| compound | symmetry | case | method | remark | result |
|---|---|---|---|---|---|
| diamond cubic silicon | - | Si–Sb defect pair (Si_i–Sb_Si), net spin 0 μB at charge +3 and 1 μB at charge +2, in a metastable form at charge +2 | HISS | the pair isn't bound at some charges; such values missed their lab check | reorganization energy in charge state +3, from the optimized geometry of charge state +2 0.38 eV; Huang–Rhys factor in charge state +3, starting from the geometry of charge state +2 19; effective phonon energy at charge +3, +3/+2 configuration coordinate 20 meV; reorganization energy in charge state +2, from the optimized geometry of charge state +3 0.25 eV; Huang–Rhys factor in charge state +2, starting from the geometry of charge state +3 12; effective phonon energy at charge +2, +3/+2 configuration coordinate 21 meV |
| gas-phase oxidative addition Mo(CH2CHCH2)Cp(CO) + CH4 → MoH(CH2CHCH2)(CH3)Cp(CO) | - | - | ωB97M-V//ωB97X-D3(BJ) | - | Eckart tunneling coefficient of the highest-lying transition state at 100 °C 1.8; Eckart tunneling coefficient of the highest-lying transition state at 200 °C 1.4; Eckart tunneling coefficient of the highest-lying transition state at 300 °C 1.3; Eckart tunneling coefficient of the highest-lying transition state at 400 °C 1.2 |
| the gas-phase dissociative electron attachment e⁻ + FeCpEt(CO)2 → FeCp(CO)2 + C2H5⁻ | - | - | B2GP-PLYP-D3(BJ)//ωB97X-D3(BJ) | not checked against measurements; spin-contaminated | thermodynamic threshold (T = 0 K) 2.36 eV |
| amorphous Ga2O3 | - | one triplet O2 molecule, at one cell's bottleneck, in a ring of 5 Ga and 5 O atoms, centred 1.66 Å from the nearest atom of the undisturbed glass, closest contact O to Ga 2.28 Å | rev-vdW-DF2 on r2SCAN+rVV10 geometries | not checked against measurements; a learned potential made the glass; bonds of the glass change; the search can miss sites where the gas takes an electron or reacts; a lower path may be missing | ETS − E_gas for permeation (TS: highest point of the easiest path through the glass, gas: free-gas reference state) 3.29 eV; diffusion barrier (highest point on the lowest-barrier path through the glass, relative to the lowest-energy site) 2.41 eV |
| one HF molecule on free-standing graphene with a trivacancy | - | dissociated and chemisorbed | rev-vdW-DF2 on r2SCAN+rVV10 geometries | bonds of the sheet break open; one such state, which may not be the lowest | total magnetic moment 1.04 μB |
| carbon interfacial diffusion at the coincidence-lattice interface of Cu(111) against N-terminated WC-type TaN(0001) | - | matched at 4:3 surface cells, rotated by 30°, TaN strained by -0.6% and -0.6% | r2SCAN meta-GGA | this method missed its lab check; an idealized interface | barrier to interstitial diffusion of C along [-101] 1.11 eV; barrier to interstitial diffusion of C along [1-21] 1.11 eV |
| gaseous Hf(OMe)4 | - | name: tetramethoxohafnium | CCSD(T)//ωB97X-D3(BJ) | not checked against measurements; the ion is at best metastable | EA (adiabatic) -0.72 eV; vertical detachment energy of the anion 1.07 eV |
| hexagonal 2H-MoTe2 (P63/mmc) with Mo sites 4.17% occupied by Nb (5.4×10²⁰ dopants/cm³) | - | bulk layered crystal, periodic array of neutral dopants, at the undoped r2SCAN+rVV10 lattice, no spin-orbit coupling | TASK on r2SCAN+rVV10 geometries | not checked against measurements | host-core-aligned shift of the valence band maximum (VBM) with doping 0.052 eV; fraction of spectral weight preserved at the valence band edge 97 %; Nb character of the VBM 3.3 %; CBM shift upon doping, with host-core alignment 0.024 eV; Bloch character retained by the conduction band edge 98 %; atom-projected weight of Nb at the conduction band edge EC 0.8 % |
| Ruddlesden-Popper phase Ba5Zr4O13 | - | stress-free, space group C2/c, the ideal Ruddlesden-Popper cell's axes a ≤ b | DFT-LDA | not checked against measurements; its symmetry isn't settled | avg. ∠M–X–M (X = anion linking MX₆ octahedra) 172.2 °; maximum absolute deviation of the lattice angles α, β, γ from 90° 0.2 ° |
| TaC | Fm-3m | Bi migration by the vacancy mechanism, on Ta's site, paired with a vacancy of Ta | PBEsol on r2SCAN geometries | not checked against measurements | solute–vacancy binding energy (positive = attractive) 0.14 eV |
| the reaction MoH2Cp2* → MoH2(cyclo[CCHCHCHCH])(Cp)* + H* on Mo(110) | - | - | r2SCAN+rVV10//rev-vdW-DF2 | the same calculation in rev-vdW-DF2 missed its lab check; an adsorbate's ring lies on the surface, and has nearly left its metal; it probably has a faster way to split | forward activation barrier from the adsorbed reactant 0.98 eV |
| fluorinated α-Al2O3(0001), with 5.1 terminal F and 5.1 bridging F per nm² | - | etch step *AlF + *O + HF(g) → *AlF-F + *O-H (HF splitting its H-F bond), at a site with one Al that starts bonded to O at 1.78, O at 1.80, O at 1.88, O at 1.92, O at 1.97 and F at 1.89 Å, 1.37 nm² cell | rev-vdW-DF2//r2SCAN+rVV10 | not checked against measurements; an adsorbed atom ends beneath the surface; other bonds change too | E(product) − E(separated reactants) at the best site found 0.73 eV |
| amorphous 4:1:1 indium-gallium-zinc oxide | - | O atom (bonded to 2 In and 2 Ga; 2.88 Å from the defect) at interstitial H (charge +1; as a hydroxyl; nearest metals In at 2.5 Å, In at 2.6 Å, In at 2.6 Å, In at 2.7 Å and Ga at 2.8 Å) | r2SCAN meta-GGA | such values missed their lab check; a learned potential made the glass | ¹⁷O NMR quadrupolar coupling parameter C_Q 1.03 MHz; quadrupolar asymmetry parameter ηQ 0.65 |
| Cl on O's site in amorphous Ga-Zn oxide (Ga:Zn = 1:5) | - | - | HSE06 hybrid DFT | a learned potential made the glass; not checked against measurements | standard deviation over sites of the Fermi level, counted upwards from the conduction band minimum, at which the ion takes two electrons and parts into a neutral O vacancy and a distant ion (charge +1) 0.34 eV |
| reaction Hf(CH3O)(MeCp)(CH3)* → Hf(CH3O)(CH3)* + (MeCp)* on Si-terminated HfSi(210) (axes b < c < a) | - | - | rev-vdW-DF2 | this method missed its lab check; the barrier may be too low, as DFT didn't follow the whole path; a much lower path may exist | forward activation barrier from the adsorbed reactant 1.85 eV |
| surface reaction Al(CH3)I* → AlI* + CH3* on θ-phase CuAl2(101) (Al/Cu termination) | - | - | harmonic transition-state theory on rev-vdW-DF2 | this method missed its lab check on barriers | log10 k_fwd (s⁻¹) at 200 °C 4.2; log10 k_fwd (s⁻¹) at 300 °C 5.5; log10 k_fwd (s⁻¹) at 400 °C 6.4; log10 of the site-normalized backward rate constant in s⁻¹ at unit coverages, 300 °C 6.9 |